DFT results

substrate-free Hf0.5Zr0.5O2 film 6 cation layers thick, cut parallel to the (010) plane of the monoclinic P21/c crystal, ordered in alternate Hf and Zr planes, both in-plane lattice constants strained by +1.5%, zero adsorbate coverage by one-shot HSE06 on r2SCAN+rVV10 orbitals and geometries (remark: not checked against measurements; the k-mesh can miss a band edge) -> EA (bulk band edge, mean of both faces) 3.40 eV
isolated slab with 6 metal-atom layers built from bulk ferroelectric Pca21 ZrO2 in the (001) orientation, P ∥ c, F⁻(ads) on the P+ face and H⁺(ads) on the P− face, 1 of each per 27 Å² cell by HSE06 on r2SCAN+rVV10 geometries (remark: not checked against measurements; sensitive to the arrangement of H; the k-mesh can miss a band edge) -> depth of the bulk conduction band minimum below the vacuum level of the positive polar face 1.82 eV, EA (bulk band edge, negative polar face) 2.00 eV
isolated slab with 6 metal-atom layers built from bulk ferroelectric Pca21 HfO2 in the (010) orientation, polar c axis, coverage of 4 H2O per 26 Å² on each face by HSE06 on r2SCAN+rVV10 geometries (remark: not checked against measurements; some molecules are loosely bound and turn easily; sensitive to the arrangement of H; the k-mesh can miss a band edge) -> EA (bulk band edge, mean of both faces) 2.50 eV